Simulation summary

According to DFT-r2SCAN, Si substituting for Sb in YSbS3 [P21/m] (1 in 6) has a calculated widest gap near the Fermi level of 0.806 eV and a calculated gap between filled and empty levels of 0.806 eV.

At the DD-r2SCANH level, a neutral vacancy on the S sublattice (site 4 of 4) in triclinic Ag2AlS4Sb [P1, #1] (cell size N_atoms = 32) shows a calculated widest gap near the Fermi level of 1.955 eV and a calculated gap between filled and empty levels of 1.955 eV.

According to HISS, Cu<sub>i</sub><sup>0</sup> in NaMgCuF<sub>6</sub> [P312, trigonal] (27-atom supercell) (remark: doubtful) has a calculated widest gap near the Fermi level of 3.897 eV.

According to DFT-HSE06, ordered Ba<sub>0.5</sub>Sr<sub>0.5</sub>Al<sub>2</sub>O<sub>4</sub> [P-31m, trigonal] has a calculated widest gap near the Fermi level of 6.204 eV and a calculated gap between filled and empty levels of 6.204 eV.

At the r2SCAN+rVV10 level, V<sub>N</sub><sup>0</sup> in CsCdN<sub>3</sub>O<sub>6</sub> [R3, rhombohedral] (33-atom supercell) shows a calculated widest gap near the Fermi level of 1.228 eV and a calculated gap between filled and empty levels of 1.228 eV.

At the B3LYP level, ZrFeZn<sub>4</sub> [F-43m, cubic] shows a calculated widest gap near the Fermi level of 0.948 eV and a calculated gap between filled and empty levels of 0.948 eV.

According to DFT-HSE06, O<sub>S</sub> (site 1 of 3) in wurtzite-stannite Cu<sub>2</sub>CdSiS<sub>4</sub> (substituted fraction x = 1/16) has a calculated widest gap near the Fermi level of 2.300 eV and a calculated gap between filled and empty levels of 2.300 eV. Experiment gives undoped Cu2CdSiS4 (orthorhombic, Pmn21) a band gap of 2.45 eV.

At the r2SCAN+SOC level, Ga<sub>P</sub><sup>0</sup> (site 1 of 6) in Ga<sub>7</sub>P<sub>6</sub>As [R3m, rhombohedral] (42-atom supercell) (remark: doubtful) shows a calculated widest gap near the Fermi level of 0.873 eV.

At the DD-r2SCANH level, O<sub>i</sub><sup>0</sup> in ZnO [Pm-3n, cubic] (24-atom supercell) shows a calculated widest gap near the Fermi level of 3.614 eV and a calculated gap between filled and empty levels of 3.614 eV. Experiment gives undoped ZnO (phase not stated) a band gap of 3.35 eV (bulk, listed as optical band gap).

At the DFT-PBEsol level, Cl substituting for Br in rock-salt AgBr [Fm-3m] (1 in 16) shows a calculated widest gap near the Fermi level of 0.478 eV and a calculated gap between filled and empty levels of 0.478 eV. In the lab, undoped AgBr (Fm-3m) shows a band gap of 2.81 eV (approximate).

At the DFT-HSE06 level, Mg<sub>3</sub>Cd<sub>2</sub>HgS<sub>6</sub> [Cm, monoclinic] shows a calculated widest gap near the Fermi level of 2.531 eV and a calculated gap between filled and empty levels of 2.531 eV.

At the DFT (LDA) level, P<sub>S</sub> (next to 2 S) in NaTlS<sub>3</sub> [Cm, monoclinic] (substituted fraction x = 1/18) (remark: doubtful) shows a calculated widest gap near the Fermi level of 0.283 eV.

At the DFT-HSE06 level, ordered WSe<sub>1.5</sub>Te<sub>0.5</sub> [P-6m2, hexagonal] shows a calculated widest gap near the Fermi level of 1.293 eV and a calculated gap between filled and empty levels of 1.293 eV.

At the SCAN+rVV10 level, As_Ni in hexagonal barium nickel trioxide (BaNiO3) [P63mc] (1-in-6 replacement) shows a calculated widest gap near the Fermi level of 1.423 eV and a calculated gap between filled and empty levels of 0.000 eV.

At the DFT-HSE06 level, Mo<sub>Ca</sub> in CaAl<sub>2</sub>O<sub>4</sub> [P2<sub>1</sub>/m, monoclinic] (substituted fraction x = 1/4) shows a calculated widest gap near the Fermi level of 3.382 eV, a calculated gap between filled and empty levels of 3.382 eV and a net spin moment of the cell of 4 μB.

According to DD-r2SCANH, In<sub>2</sub>Ga<sub>2</sub>Al<sub>3</sub>N<sub>7</sub> [Cm, monoclinic] has a calculated widest gap near the Fermi level of 3.072 eV and a calculated gap between filled and empty levels of 3.072 eV.

According to DFT-HSE06, V<sub>O</sub><sup>0</sup> (site 5 of 6) in SrBiNO<sub>5</sub> [P1, triclinic] (32-atom supercell) has a calculated widest gap near the Fermi level of 1.774 eV and a calculated gap between filled and empty levels of 1.774 eV.

At the DD-r2SCANH level, Fr3Cu3As2 [R-3m] shows a calculated widest gap near the Fermi level of 2.249 eV and a calculated gap between filled and empty levels of 2.249 eV.

At the HSE12s level, InSiTe<sub>3</sub> [P-31m, trigonal] shows a calculated widest gap near the Fermi level of 1.015 eV and a calculated gap between filled and empty levels of 1.015 eV.

According to r2SCAN50, Ga<sub>6</sub>P<sub>2</sub>AsSb<sub>3</sub> [P3m1, trigonal] has a calculated widest gap near the Fermi level of 2.229 eV and a calculated gap between filled and empty levels of 2.229 eV.

According to DFT (LDA), Te substituting for Sb in Al6As5Sb [R3] (1 in 4) has a calculated widest gap near the Fermi level of 1.268 eV and a calculated gap between filled and empty levels of 0.000 eV.

At the DFT-HSE06 level, Cu<sub>Mn</sub> in Mn<sub>2</sub>GeBr<sub>6</sub> [C2/m, monoclinic] (substituted fraction x = 1/8) (remark: doubtful: the run may have ended in a false, metastable or unconverged electronic or spin state) shows a calculated widest gap near the Fermi level of 2.624 eV and a net spin moment of the cell of 34 μB.

At the HSE06+D3(BJ) level, Se substituting for I (site 1 of 2) in S4O15I2 [P1] (16.7% Se) (remark: doubtful) shows a calculated widest gap near the Fermi level of 2.163 eV.

According to HSE06+D3(BJ), a neutral Se vacancy (site 1 of 4) in HfSn3S4Se4 [P3m1] (36-atom cell) has a calculated widest gap near the Fermi level of 0.943 eV and a calculated gap between filled and empty levels of 0.943 eV.

At the DFT (LDA) level, a neutral S interstitial in Na5InS4 [P21/m] (40-atom cell) shows a calculated widest gap near the Fermi level of 1.392 eV and a calculated gap between filled and empty levels of 1.392 eV.

According to DD-RSH-CAM, S<sub>Se</sub> (next to 3 Be and 1 Mg) in MgBe<sub>2</sub>Se<sub>3</sub> [Cc, monoclinic] (x_S = 4.17%) (remark: doubtful: the cell may not be fully relaxed) has a calculated widest gap near the Fermi level of 4.153 eV and a calculated gap between filled and empty levels of 4.153 eV.

At the HISS level, V<sub>O</sub><sup>0</sup> in AcScO<sub>3</sub> [R-3c, rhombohedral] (40-atom supercell) shows a calculated widest gap near the Fermi level of 3.685 eV and a calculated gap between filled and empty levels of 2.488 eV.

At the r2SCAN+SOC level, Se<sub>Sb</sub> in GaAl<sub>2</sub>P<sub>2</sub>Sb [Imm2, orthorhombic] (substituted fraction x = 1/5) shows a calculated widest gap near the Fermi level of 1.250 eV and a calculated gap between filled and empty levels of 0.000 eV.

According to rVV10, Au<sub>Hg</sub> (site 2 of 2) in BeHg<sub>3</sub>Te<sub>4</sub> [Amm2, orthorhombic] (substituted fraction x = 1/12) (remark: doubtful: the k-points may have missed a band edge, or a crossing of bands) has a calculated widest gap near the Fermi level of 0.215 eV.

At the DFT-HSE06 level, In2Al5As4Sb3 [Cm] shows a calculated widest gap near the Fermi level of 0.304 eV and a calculated gap between filled and empty levels of 0.304 eV.

At the DFT-HSE06 level, Hf<sub>Pd</sub> (site 3 of 3) in vysotskite (PdS) (substituted fraction x = 1/16) shows a calculated widest gap near the Fermi level of 0.800 eV and a calculated gap between filled and empty levels of 0.000 eV. Measurements on PdS (P42/m) find a band gap of 1.6 eV (approximate, n-type).

According to DFT-HSE06, GeAs<sub>2</sub>Te<sub>4</sub> [R-3m, rhombohedral] has a calculated widest gap near the Fermi level of 0.475 eV and a calculated gap between filled and empty levels of 0.475 eV.